amorphous HfO2 with 6.7 OH per nm², reaction O-[C3H9Si]* + Hf(OiPr)4 → O-Hf(OiPr)3* + [C3H9Si]OiPr (Hf(OiPr)4 = tetraisopropoxohafnium) at a full inhibitor layer of (dimethylamino)trimethylsilane (bound by SiMe3(NMe2) + H* → SiC3H9* + C2H7N; 2.5 per nm²), 1.19 nm² cell by ωB97M-V//r²SCAN+rVV10 (remark: not checked against measurements; one patch of a glass that a learned potential made) -> ΔETS (vs. separated reactants) -0.16 eV, reaction energy from the separated reactants to the adsorbed products -1.10 eV, reaction energy including product desorption, relative to the separated reactants -0.57 eV
bare (100) face of TiN, reaction [C4H9S]* + MoO2(acac)2 → acac* + [C4H9S]MoO2(acac) (MoO2(acac)2 = bis(acetylacetonato)dioxomolybdenum) at a full inhibitor layer of butanethiol (bound by BuSH → C4H9S* + ½ H2; 5.6 per nm²), 1.78 nm² surface unit cell, gas-phase pressure of 10 Pa by transition-state theory on rev-vdW-DF2//r²SCAN+rVV10 (remark: not checked against measurements; from a constrained structure, not a true saddle; its electronic state is in doubt; the final products' energy is unknown; the reference layer relaxed to a lower form; with estimated vibrations) -> log10 of net reaction events per site per second at 150 °C, disregarding competing reactions -83.0, log10 of net reaction events per site per second at 250 °C, disregarding competing reactions -68.2, log10 of net reaction events per site per second at 350 °C, disregarding competing reactions -58.1
pristine W(110), reaction [C11H26NSi]* + HfCp(NMe2)3 → NMe2* + [C11H26NSi]Hf(C5H5)(NMe2)2* (HfCp(NMe2)3 = (cyclopentadienyl)tris(dimethylamido)hafnium) at a full inhibitor layer of (dimethylamino)dimethyl(octyl)silane (bound by SiMe2(nOct)(NMe2) → SiC11H26N* + CH3*; 1.3 per nm²), A = 1.48 nm² per cell by optB88-vdW//r²SCAN+rVV10 (remark: not checked against measurements; from a constrained structure, not a true saddle) -> ΔETS (vs. separated reactants) 3.68 eV, ΔE‡ (from the adsorbed state) 4.89 eV